DFT results

| Crystal | Symmetry | Case | Theory | Remark | Result |
|---|---|---|---|---|---|
| cubic RuTi | Pm-3m, No. 221 | one Cl atom captured by the Ru monovacancy, Cl coordinated by 4 Ti and 1 Ru, vacancy formation energy included, Cl referenced to Cl2 gas and removed Ru to elemental Ru | r2SCAN+rVV10 on rescaled r2SCAN geometries | not checked against measurements | solution energy (without zero-point energy) 3.23 eV; solution energy (with zero-point energy from r2SCAN) 3.26 eV |
| bixbyite indium(III) oxide | - | F_O-Zn_In pair, most stable geometry for each charge state | DFT-HSE06 | the supercell may bias an open shell's anisotropy; not checked against measurements | slope of the formation energy with tensile biaxial strain in the (001) plane (charge +1, Fermi level at the valence band top, minimum over orientations) -16 meV/%; slope of the formation energy with tensile biaxial strain in the (001) plane (charge +1, Fermi level at the valence band top, maximum over orientations) 77 meV/%; slope of the formation energy with tensile strain under uniaxial stress along [110] (charge +1, Fermi level at the valence band top, minimum over orientations) -18 meV/%; slope of the formation energy with tensile strain under uniaxial stress along [110] (charge +1, Fermi level at the valence band top, maximum over orientations) 65 meV/% |
| In-Ga-O in the amorphous phase (In:Ga at. ratio 1:5) | - | Ga atom (bonded to 4 O; 3.36 Å from the defect) at an O vacancy (charge 0; the missing O was bonded to 3 Ga; nearest metals Ga at 1.4 Å, Ga at 1.6 Å, Ga at 2.8 Å, Ga at 3.2 Å and Ga at 3.4 Å) | DFT-r2SCAN | not checked against measurements; a learned potential made the glass; with the core hole its sign may differ | initial-state Ga 1s binding-energy shift (relative to its element's mean in the defect-free film) 0.11 eV; initial-state Ga 1s binding-energy shift (relative to the same atom without the defect) 0.05 eV |
| a-Ga2O3 | - | O atom (bonded to 3 Ga; 3.92 Å from the defect) at interstitial H (charge -1; as a hydroxyl; nearest metals Ga at 2.3 Å, Ga at 2.5 Å, Ga at 2.7 Å, Ga at 2.8 Å and Ga at 3.0 Å) | DFT-r2SCAN | such values missed their lab check; a learned potential made the glass; metals trap two of the electrons; includes a lasting rearrangement of the glass | quadrupole coupling C_Q of ¹⁷O 4.11 MHz; field-gradient asymmetry η 0.75 |
| 5-layer WSe2 slab in AbA CaC AbA BcB CaC registry | - | site letters run upward through the stack, cations lowercase and anions uppercase | optB86b-vdW | not checked against measurements; sensitive to the choice of valence shells | interlayer binding energy (per interface) 24.83 meV/Å² |
| reaction Ir(CH2CHCHCH2)(Cp)* → Ir(cyclo[CCHCHCHCH])(CH2CHCHCH2)* + H* on Ir(100) | - | - | harmonic transition-state theory on RPBE//rev-vdW-DF2 | the reactant is unbound in this method, so this means little | log10 of the forward rate constant in s⁻¹ (200 °C) 9.5; log10 of the forward rate constant in s⁻¹ (300 °C) 10.2; log10 of the forward rate constant in s⁻¹ (400 °C) 10.6 |
| wet-etch step in which H3PO4 in water breaks the Si-O bond of the SiO2 cluster model SiF3-OSiH3 | - | no further explicit solvent waters, etchant at 1 M, associative pathway | ωB97M-V/SMD//B3LYP-D4 | this method missed its lab check | electronic energy of the reactant complex relative to the separated reactants -29.9 kJ/mol; electronic energy of the first transition state relative to the separated reactants (Si-O forms) -29.5 kJ/mol; electronic energy of the first intermediate relative to the separated reactants (adduct) -35.2 kJ/mol; electronic energy of the second transition state relative to the separated reactants (H transfer) -2.2 kJ/mol; electronic energy of the second intermediate relative to the separated reactants (adduct) -9.0 kJ/mol; electronic energy of the third transition state relative to the separated reactants (Si-O breaks) 1.3 kJ/mol |
| gas-phase ligand-exchange reaction SiH3N(CH3)2 + SiCl(CH3)3 → SiH2ClN(CH3)2 + SiH(CH3)3 | - | - | transition-state theory with Eckart tunneling on ωB97M-V//ωB97X-D3(BJ) | not checked against measurements | log10 of the rate constant in cm³ molecule⁻¹ s⁻¹ (100 °C, high-pressure limit) -37.9; log10 of the rate constant in cm³ molecule⁻¹ s⁻¹ (200 °C, high-pressure limit) -33.2; log10 of the rate constant in cm³ molecule⁻¹ s⁻¹ (300 °C, high-pressure limit) -30.1; log10 of the rate constant in cm³ molecule⁻¹ s⁻¹ (400 °C, high-pressure limit) -27.9 |
| InGaZnO4 (R3m) with Si on 4% of the Zn sites (4.9×10²⁰ cm⁻³) | - | crystal with Ga and Zn in separate layers, periodic array of neutral dopants, at the undoped r2SCAN lattice, site symmetry m, no spin-orbit coupling | TASK on r2SCAN geometries | not checked against measurements | Fermi level above the conduction band edge (undoped host with as many electrons in jellium) 1.061 eV |
| monoclinic hafnia | P21/c, No. 14 | W_Hf-V_Hf pair, total magnetic moment 0 μB for q = 0 and 1 μB for q = -1 | HISS | one charge is never the lowest (negative U); the carrier changes its orbital on the way; one vibration describes it poorly; the host also self-traps holes; from an extrapolated curve; such barriers missed their lab check, and real ones can be far lower | Marcus capture barrier (hole capture at charge -1) 0.15 eV |
| In_6/(2×1)-O/W(110) (θ_O = 0.5 ML, O at 3-fold hollow sites) | - | lowest-energy 3D or upright configuration | r2SCAN+rVV10 | - | shortest In-In distance within the cluster 2.96 Å; shortest distance to a surface O atom 2.30 Å; net Bader charge on the cluster 1.59 e; net Hirshfeld spin moment on the cluster 0.0 μB; adhesion energy against the free cluster frozen in this shape (positive if bound) 9.08 eV |
| zinc-blende GaAs | F-43m | interstitial Mo, net spin 2 μB at charge +2 and 1 μB at charge +1 | HISS | such values missed their lab check | relaxation energy (charge +2, from the geometry of charge +1) 0.17 eV; Huang Rhys factor (charge +2, from the geometry of charge +1) 11; effective phonon energy (charge +2, along the +2/+1 configuration coordinate) 14 meV; relaxation energy (charge +1, from the geometry of charge +2) 0.17 eV; Huang Rhys factor (charge +1, from the geometry of charge +2) 10; effective phonon energy (charge +1, along the +2/+1 configuration coordinate) 16 meV |
| distorted form of the adsorbate-free c-TaN(100) surface | - | surface Ta atom (bonded to 5 N, and to C of the adsorbate; 0.6 Å below the adsorbate-free surface's top heavy atom) beside intact adsorbed Pt(MeCp)Me3, coverage = 0.65/nm2 | RPBE ΔSCF on r2SCAN+rVV10 geometries | its lab check passed, but had no case like this; the thin slab distorts; the surface is metastable, as it has a lower form; partly dissociated, with a bond stretched by over 18%; the slab is probably too thin, so it may be 0.4 eV off | core-level Ta 4f7/2 binding-energy shift (relative to the substrate's own line) -0.10 eV |
| silicon-I | - | C_Si-Fe_i pair, spin magnetic moments of 3 and 2 μB in charge states +1 and 0, respectively, metastable in charge state 0 | HISS | the pair isn't bound at some charges; this method missed its lab check | transition level above valence band (+1/0) 1.38 eV; transition level below conduction band (+1/0) 0.05 eV |
| tungstenite (tungsten disulfide) | P63/mmc, No. 194 | C_S-Mo_W pair, 2H polytype, at the measured lattice, charge 0, Cs symmetry, local vibrational mode: the 2nd highest of 5 | DFT-HSE06 | - | harmonic wavenumber 652 cm-1 |
| the gas-phase abstraction SiH(N(CH3)2)3 + CH3 → SiH(N(CH2)(CH3))(N(CH3)2)2 + CH4 | - | - | transition-state theory with Eckart tunneling on ωB97M-V//ωB97X-D3(BJ) | - | log10 of the reaction probability per collision (100 °C, high-pressure limit) -8.3; log10 of the reaction probability per collision (200 °C, high-pressure limit) -7.6; log10 of the reaction probability per collision (300 °C, high-pressure limit) -7.0; log10 of the reaction probability per collision (400 °C, high-pressure limit) -6.5 |